{"compound": "Co8Pt", "space_group": "I4/mmm", "method": "r2SCAN", "density [g/cm³]": 10.76, "mean distance to the nearest neighbour [Å]": 2.463, "lattice constant a [Å]": 7.605, "lattice constant c [Å]": 3.556, "mean distance from the Pt site to its 12 nearest neighbours [Å]": 2.570}
{"compound": "HfTaMo2O8 (hafnium tantalum molybdenum oxide)", "space_group": "C2/m", "method": "r2SCAN", "density [g/cm³]": 7.886, "mean distance to the nearest neighbour [Å]": 2.019, "lattice constant a [Å]": 9.481, "lattice constant b [Å]": 6.368, "lattice constant c [Å]": 4.739, "β of the conventional cell [°]": 90.39}
{"compound": "γ-MoC", "space_group": "P-6m2", "method": "r2SCAN", "density [g/cm³]": 8.671, "mean distance to the nearest neighbour [Å]": 2.193, "lattice constant a [Å]": 2.911, "lattice constant c [Å]": 2.818, "mean distance from the Mo site to its 6 nearest neighbours [Å]": 2.193, "measured": "density = 8.65 g/cm³ (γ, hexagonal), a = 2.898, c = 2.809 Å (WC type, 298 K)"}
{"compound": "hexagonal close-packed V", "method": "r2SCAN", "density [g/cm³]": 6.185, "mean distance to the nearest neighbour [Å]": 2.600, "lattice constant a [Å]": 2.600, "lattice constant c [Å]": 4.673, "shortest distance from V to another atom [Å]": 2.600, "measured": "V (bc cubic, Im-3m): density = 6 g/cm³ (293 K)"}